First-principles data

When a C atom (in C7H11HfN; bonded to 3 H and N; one of 2 alike) of the adsorbed product of the step O-H* + O-Hf(C5H5)(NMe2)2* → (O)2Hf(C5H5)(NMe2)* + HNMe2 (earlier: HfCp(NMe2)3 binds at O-H and loses NMe2 as HNMe2) on hydroxylated monoclinic HfO2(001), with 7.6 bridging OH per nm² (coverage 0.95 per nm²) is calculated with r2SCAN ΔSCF on r2SCAN+rVV10 geometries (remark: not checked against measurements; the product may have lower forms), the core-level C 1s binding-energy shift (relative to C bonded to 3 H and N in gaseous HfCp(NMe2)3) is -0.50 eV, the initial-state part of the C 1s shift (relative to C bonded to 3 H and N in gaseous HfCp(NMe2)3) is 0.56 eV and the final-state (screening) part of the C 1s shift (relative to C bonded to 3 H and N in gaseous HfCp(NMe2)3) is -1.06 eV. When the reaction Ru(CH2CHCHCH2)(PhEt)* → Ru(PhEt)* + CH2CHCHCH2* on Ru(0001) precovered with 7.5 O per nm² (1.59 nm² cell, PhEt: ethylbenzene) is calculated with RPBE//rev-vdW-DF2 (remark: an adsorbate's ring lies on the surface, and has nearly left its metal; an adsorbed state may be short-lived; the barrier may be far too high, as the path may not begin at the reactant's lowest pose; DFT didn't follow the whole path; the saddle is mainly another motion than the bond's breaking; the reactant is unbound in this method, so this means little), the activation barrier from the adsorbed reactant is 1.94 eV.